Simulation summary

[r2SCAN] orthorhombic Pd₅Bi (Cmmm, No. 65): atomic volume = 16 Å³ per atom